DFT results

The reaction MoCl5 → MoCl4* + Cl* at a full inhibitor layer of acetylacetone (enol) (bound by Hacac + OH* → C5H7O2* + H2O; 3.0 per nm²) on hydroxylated monoclinic ZrO2 (-111) surface with a bridging OH density of 4.5 nm⁻² (1.33 nm² cell) was studied in r²SCAN+rVV10 (remark: an unconfirmed saddle), where its Bader charge of the reacting Zr atom at the transition state equals 2.67 e, its Bader charge of the reacting O atom at the transition state equals -0.98 e, its Bader charge of the reacting Mo atom at the transition state equals 2.21 e and its Bader charge of the reacting Cl atom at the transition state equals -0.70 e.